A (110) slab of Pd2RuSc3 (No. 123) (9.1 Å slab) was studied in r²SCAN-L, where its calculated bandgap equals 0.00 eV.
Within HSE12s, a neutral Ti vacancy defect (14-fold site) in Ti4N (No. 65) (simulation box of 30 atoms) is found to have an electronic density of states near the Fermi level (within about 0.4 eV) of 0.516 states/eV per atom.